Computed values

At the PBEsol level, Pd7Al [I4/mmm] (-0.8% equibiaxial strain in (001)) (remark: doubtful) shows a strain energy of 0.916 meV/atom.
At the HSE06 level, SrYNaSe3 [Cmcm] shows a calculated Eg (direct) of 2.628 eV.